Computed values

Calculations on NaLiPuCl6 (P-31c) with r2SCAN+U yield a formation enthalpy of -2.07 eV/atom.

With r2SCAN+rVV10, we obtain for AlSiAsSe (P3m1) an EFG tensor eigenvalue Vzz for As of -10.7 ×10²¹ V/m², a ηQ(As) of 0.00, an unsigned quadrupole coupling constant (QCC) of As of 80.1 MHz, a highest NQR transition frequency for As of 40.0 MHz, an EFG tensor eigenvalue Vzz for Se of -7.22 ×10²¹ V/m² and a ηQ(Se) of 0.00.

Calculations on Nb3SI3Cl4 (P3m1) with r2SCAN+rVV10 shifted to the HSE06 gap yield a zero-frequency electronic refractive index of 2.75, a high-frequency dielectric constant of 7.58, a refractive index at 589 nm of 2.79, a double refraction at long wavelengths of 0.562, a birefringence Δn at 589 nm of 0.047 and a direct absorption edge (α = 1 μm⁻¹) of 1.66 eV.

With HSE06, we obtain for Ca5Sb2As2 (Cmce) a calculated bandgap energy of 0.74 eV.

With r2SCAN+U, we obtain for KLiNp2Cl8 (P-1) an E_hull of 92 meV atom⁻¹ and a ρ of 3.66 g/cc.

Calculations on TaRuPdPt (Pmmm) with r²SCAN yield a stiffness coefficient c11 of 410 GPa, a stiffness coefficient c12 of 224 GPa, a stiffness coefficient c13 of 204 GPa, a stiffness coefficient c22 of 405 GPa, a stiffness coefficient c23 of 192 GPa and a stiffness coefficient c33 of 426 GPa.

Calculations on SrNiCuGa (R3m) with r²SCAN yield an ε1 at 633 nm of -3.7 and an ε″(633 nm) of 9.1.

With r2SCAN+rVV10, we obtain for C18H32N8O2 (P-1) a formation enthalpy of -0.16 eV/atom.

With r²SCAN, we obtain for Sc2RuCu (P4/mmm) an interband contribution to ε2 at 3 eV of 10 and an interband contribution to ε2 at 5 eV of 8.7.

Calculations on ZnNiP2O7 (P2_1/c) with HSE06 yield a calculated minimum vertical gap between the valence and conduction bands of 5.67 eV.

With r2SCAN+U, we obtain for Mg30FeVO32 (P4/mmm) an E_VBM − E_VBM(opposite spin) of 1.06 eV and an onset of opposite-spin states above the bottom of the conduction band of 0.13 eV.

Calculations on BaSn3Sb2 (C2/m) with r2SCAN+rVV10 yield an avg. Bader vol. (Ba) of 29.3 Å^3, an avg. Bader vol. (Sn) of 28.8 Å^3 and an avg. Bader vol. (Sb) of 38.0 Å^3.

Calculations on KFe(CO)3(CN)3 (R-3) with r2SCAN+rVV10 shifted to the HSE06 gap yield a zero-frequency electronic refractive index of 1.65, a high-frequency dielectric constant of 2.73, a refractive index at 589 nm of 1.68, a double refraction at long wavelengths of 0.038, a birefringence Δn at 589 nm of 0.042 and an Abbe number Vd of 35.

With r2SCAN+rVV10, we obtain for CsTl3Te2 (Immm) a mean net atomic charge of Cs from Bader analysis of 0.75 e, a mean net atomic charge of Tl from Bader analysis of 0.33 e and a mean net atomic charge of Te from Bader analysis of -0.87 e.

Calculations on NdCoSi (P4/nmm) with r²SCAN yield a Nd 5d contribution to N(EF) in states per eV per Nd atom of 0.40, a Co 3d contribution to N(EF) in states per eV per Co atom of 0.30 and a Si 3p contribution to N(EF) in states per eV per Si atom of 0.19.

With r²SCAN, we obtain for LaGeSi (I-4m2) a width of the hyperbolic frequency range of 0.00 eV and an absorptive part ε2 of the interband dielectric function averaged from 800 to 2500 nm of 41.